Q: What does HSE06@PBE give for the point defect V(Te)× (site 2 of 2) in W2SSeTe2 (space group P3m1, no. 156) (24-site supercell)?
A: The computed widest DOS gap near the Fermi level EF is 0.725 eV and the computed electronic gap between occupied and empty levels is 0.725 eV.